Calculated properties

ωB97M-V//PBE0-D3(BJ) gives the gas-phase reaction Al(CH3CH(CH3)O)(N(CH3)2)2 → AlH(CH3CH(CH3)O)(N(CH3)2) + CH3NCH2 (remark: not checked against measurements) an enthalpy of reaction at 298 K of 164.7 kJ/mol.
PBE0-D3(BJ)//ωB97X-D3(BJ) predicts that InCl$_{3}$ + Al(CH$_{3}$)$_{3}$ → In(CH$_{3}$)Cl$_{2}$ + Al(CH$_{3}$)$_{2}$Cl (gas-phase ligand exchange) (remark: not checked against measurements) has a ΔH$_{rxn}$ at 298 K of -72.4 kJ/mol.
ωB97M-V//PBE0-D3(BJ) gives the gas-phase reaction Al(CH3O)I2 → AlI2 + CH3O (remark: not checked against measurements) an enthalpy of reaction at 298 K of 453.9 kJ/mol.
PBE0-D3(BJ) gives the gas-phase reaction GeMe3(OtBu) → GeMe3(OH) + Me2C=CH2 (remark: not checked against measurements) an enthalpy of reaction at 298 K of 60.2 kJ/mol and a ΔrS(298 K, 1 bar) of 191 J/(mol K).
ωB97M-V//ωB97X-D3(BJ) predicts that the gas-phase reaction SiH$_{2}$Cl$_{2}$ + (CH$_{3}$)$_{3}$CNH$_{2}$ → SiH$_{2}$ClNHC(CH$_{3}$)$_{3}$ + HCl has a ΔH$_{rxn}$ at 298 K of 21.6 kJ/mol, a Gibbs free energy of reaction at 100 °C and 1 bar of 31.2 kJ/mol, a Gibbs free energy of reaction at 200 °C and 1 bar of 34.1 kJ/mol, a Gibbs free energy of reaction at 300 °C and 1 bar of 37.0 kJ/mol and a Gibbs free energy of reaction at 400 °C and 1 bar of 39.9 kJ/mol.
PBE0-D3(BJ)//ωB97X-D3(BJ) gives the gas-phase addition reaction of RuO$_{4}$ with HCHO giving RuO$_{2}$(HCOO)(OH) (remark: not checked against measurements) a ΔH$_{rxn}$ at 298 K of -276.3 kJ/mol.
ωB97M(2)//PBE0-D3(BJ) predicts that the gas-phase reaction TaEtF4 → TaHF4 + C2H4 (remark: not checked against measurements) has an enthalpy of reaction at 298 K of 143.0 kJ/mol.
ωB97M-V//ωB97X-D3(BJ) predicts that the gas-phase reaction Si(OCH3)3(CH2CH2CH3) + Si(O)(OSiH3)2 → Si(OCH3)(OSiH3)2(OSi(OCH3)2(CH2CH2CH3)) (second reactant: a molecular model of a silanone, which is an Si=O; surface modeled: silica) (remark: not checked against measurements) has a ΔH$_{rxn}$ at 298 K of -339.1 kJ/mol, a Gibbs free energy of reaction at 100 °C and 1 bar of -262.5 kJ/mol, a Gibbs free energy of reaction at 200 °C and 1 bar of -241.5 kJ/mol, a Gibbs free energy of reaction at 300 °C and 1 bar of -220.6 kJ/mol and a Gibbs free energy of reaction at 400 °C and 1 bar of -199.8 kJ/mol.
ωB97M-V//ωB97X-D3(BJ) predicts that the gas-phase reaction ZrF$_{4}$ + HCOOH → Zr(HCOO)F$_{3}$ + HF (remark: this method missed its lab check on transition metals' reaction enthalpies) has a ΔH$_{rxn}$ at 298 K of 15.0 kJ/mol, a Gibbs free energy of reaction at 100 °C and 1 bar of 18.9 kJ/mol, a Gibbs free energy of reaction at 200 °C and 1 bar of 20.1 kJ/mol, a Gibbs free energy of reaction at 300 °C and 1 bar of 21.3 kJ/mol and a Gibbs free energy of reaction at 400 °C and 1 bar of 22.4 kJ/mol.
ωB97M-V//PBE0-D3(BJ) gives the gas-phase reaction Ga(nPr)Cl2 → GaHCl2 + propene (remark: not checked against measurements) an enthalpy of reaction at 298 K of 116.6 kJ/mol, a ΔG$_{r}$ at 298 K and 1 bar of 69 kJ/mol, a ΔG$_{r}$ at 500 K and 1 bar of 35 kJ/mol and a ΔG$_{r}$ at 700 K and 1 bar of 0.0 kJ/mol.
r2SCAN-D4//PBE0-D3(BJ) predicts that the gas-phase reaction Ru(iPr-amd)2(CO)2 + NH3 → Ru(NH2)(iPr-amd)(CO)2 + HiPr-amd (iPr-amd: N,N'-diisopropylacetamidinato) (remark: not checked against measurements) has an enthalpy of reaction at 298 K of 124.2 kJ/mol.
ωB97M-V//ωB97X-D3(BJ) gives the gas-phase reaction Hf(N(CH3)2)3Cp + cyclo[NHSiH2NHSiH2] → Hf(cyclo[NSiH2NHSiH2])(N(CH3)2)2Cp + HN(CH3)2 (second reactant: a molecular model of a silazane ring of two Si; surface modeled: silicon nitride) (remark: not checked against measurements; a structure keeps a stray imaginary mode) a ΔH$_{rxn}$ at 298 K of -40.4 kJ/mol, a Gibbs free energy of reaction at 100 °C and 1 bar of -38.4 kJ/mol, a Gibbs free energy of reaction at 200 °C and 1 bar of -37.5 kJ/mol, a Gibbs free energy of reaction at 300 °C and 1 bar of -36.6 kJ/mol and a Gibbs free energy of reaction at 400 °C and 1 bar of -35.5 kJ/mol.
ωB97M(2)//PBE0-D3(BJ) predicts that the gas-phase reaction Si(NMe2)3(NiPr2) → Si(NHiPr)(NMe2)3 + propene (remark: not checked against measurements) has an enthalpy of reaction at 298 K of 50.5 kJ/mol.
CCSD(T)//ωB97X-D3(BJ) gives the formation of VOCl$_{2}$ and HCl from VOCl$_{3}$ and a free H atom via gas-phase abstraction (remark: the same calculation in ωB97M-V missed its lab check on transition metals' reaction enthalpies) a ΔH$_{rxn}$ at 298 K of -115.3 kJ/mol.
ωB97M-V//ωB97X-D3(BJ) predicts that the gas-phase reaction MoF6 + Si(NH2)(OSiH3)3 → Mo(NHSi(OSiH3)3)F5 + HF (second reactant: a molecular model of an amino group on oxide; surface modeled: silicon oxynitride) (remark: not checked against measurements) has a ΔH$_{rxn}$ at 298 K of 19.9 kJ/mol, a Gibbs free energy of reaction at 100 °C and 1 bar of 33.5 kJ/mol, a Gibbs free energy of reaction at 200 °C and 1 bar of 37.7 kJ/mol, a Gibbs free energy of reaction at 300 °C and 1 bar of 41.8 kJ/mol and a Gibbs free energy of reaction at 400 °C and 1 bar of 45.9 kJ/mol.
r2SCAN-D4//PBE0-D3(BJ) predicts that the gas-phase reaction BEt3 + H2O → BEt2(OH) + C2H6 has an enthalpy of reaction at 298 K of -137.0 kJ/mol.
rev-vdW-DF2//PBE0-D3(BJ) predicts that the gas-phase reaction Cl2 → 2 Cl (remark: not checked against measurements) has an enthalpy of reaction at 298 K of 265.1 kJ/mol.
r2SCAN+rVV10//PBE0-D3(BJ) gives the gas-phase reaction Si(CH3)3(N(C(CH3)(NCH3))(CH3)) → Si(CH3)3(NC(CH3)(NCH3)) + CH3 (remark: not checked against measurements; a species has a lower, rearranged form) an enthalpy of reaction at 298 K of 299.2 kJ/mol.
ωB97M-V//PBE0-D3(BJ) gives the gas-phase reaction Mo(EtCp)2H2 + NH3 → Mo(EtCp)2H(NH2) + H2 (remark: not checked against measurements) an enthalpy of reaction at 298 K of 65.9 kJ/mol, a ΔG$_{r}$ at 298 K and 1 bar of 75 kJ/mol, a ΔG$_{r}$ at 500 K and 1 bar of 80 kJ/mol and a ΔG$_{r}$ at 700 K and 1 bar of 84 kJ/mol.
ωB97M-V//ωB97X-D3(BJ) predicts that the gas-phase reaction HfCpCl3 + Si(OCH3)(OSiH3)3 → Hf(OSi(OSiH3)3)CpCl2 + CH3Cl (second reactant: a molecular model of a methoxy group; surface modeled: silica) (remark: not checked against measurements) has a ΔH$_{rxn}$ at 298 K of -33.7 kJ/mol, a Gibbs free energy of reaction at 100 °C and 1 bar of -15.2 kJ/mol, a Gibbs free energy of reaction at 200 °C and 1 bar of -10.0 kJ/mol, a Gibbs free energy of reaction at 300 °C and 1 bar of -4.8 kJ/mol and a Gibbs free energy of reaction at 400 °C and 1 bar of 0.5 kJ/mol.
ωB97M-V//ωB97X-D3(BJ) predicts that the gas-phase protolysis TaCl5 + (CH3)2NNH2 → Ta(CH3N(CH3)NH)Cl4 + HCl (remark: this method missed its lab check on transition metals' reaction enthalpies) has a ΔH$_{rxn}$ at 298 K of -33.3 kJ/mol, a Gibbs free energy of reaction at 100 °C and 1 bar of -24.4 kJ/mol, a Gibbs free energy of reaction at 200 °C and 1 bar of -22.0 kJ/mol, a Gibbs free energy of reaction at 300 °C and 1 bar of -19.8 kJ/mol and a Gibbs free energy of reaction at 400 °C and 1 bar of -17.7 kJ/mol.
ωB97M-V//PBE0-D3(BJ) gives the gas-phase reaction Zn(nBu)Cl → ZnHCl + C4H8 (C4H8: 1-butene) (remark: not checked against measurements) an enthalpy of reaction at 298 K of 97.9 kJ/mol, a ΔG$_{r}$ at 298 K and 1 bar of 55 kJ/mol, a ΔG$_{r}$ at 500 K and 1 bar of 23 kJ/mol and a ΔG$_{r}$ at 700 K and 1 bar of -8 kJ/mol.
PW6B95-D3(BJ)//ωB97X-D3(BJ) (ωB97X-V for some structures) gives the gas-phase oxidative addition Ru(cymene) + SiH4 → RuH(cymene)(SiH3) (cymene: p-cymene) (remark: the same calculation in ωB97M-V missed its lab check on transition metals' reaction enthalpies) a ΔH$_{rxn}$ at 298 K of -225.6 kJ/mol.
RPBE//PBE0-D3(BJ) predicts that the gas-phase reaction CH3C(CH3)NC(CH3)O → CH3C(CH3)NCO + CH3 has an enthalpy of reaction at 298 K of 251.1 kJ/mol.